Crystal, Symmetry, Case, Theory, Work function Φ [eV]
Mg2Si, Pnma, "(010) surface, 10.4 Å film", vdW-DF2, 4.2